single Hf adatom at an A step (with a square microfacet) of Rh(111)
functional: transition-state theory on RPBE with PBEsol's prefactor
remark: the same calculation in r2SCAN+rVV10 missed its lab check on barriers
rate per path of hopping along the step's foot (25 °C): 99000 s⁻¹
rate per path of hopping along the step's foot (100 °C): 2.9e+06 s⁻¹
rate per path of hopping along the step's foot (250 °C): 1.4e+08 s⁻¹
rate per path of hopping along the step's foot (400 °C): 1.2e+09 s⁻¹

a single Ni adatom at an A step (with a square microfacet) of Os(0001)
functional: transition-state theory on RPBE with r²SCAN+rVV10's prefactor
remark: the same calculation in r2SCAN+rVV10 missed its lab check on barriers
rate per path of hopping along the step's foot (25 °C): 0.042 s⁻¹
rate per path of hopping along the step's foot (100 °C): 32 s⁻¹
rate per path of hopping along the step's foot (250 °C): 63000 s⁻¹
rate per path of hopping along the step's foot (400 °C): 4.2e+06 s⁻¹